DFT (PBEsol) run on Rh adatom on Co(2 ML)/Rh(111), pseudomorphic (remark: the added element's arrangement is assumed) finished: shortest distance to an Co atom at the transition state of the lowest-barrier hop = 2.31 Å, transition-state height above the clean surface's topmost atom, for the lowest-barrier hop = 1.49 Å, atoms-in-molecules (AIM) charge at the saddle point of the minimum-barrier hop = -0.30 e, absolute value of the Hirshfeld-projected spin moment on the adatom, easiest-hop TS = 1.10 μB
RPBE run on single Ru adatom on the Co(10-10) surface finished: adatom–Co bond length (shortest) at the most stable site = 2.40 Å, Δz from the clean surface's topmost atom, at the most stable binding site = 1.37 Å, QTAIM (Bader) charge at the minimum-energy site = -0.16 e, magnitude of the Hirshfeld atomic spin population N↑ − N↓ of the adatom at the minimum-energy site = 2.01 μB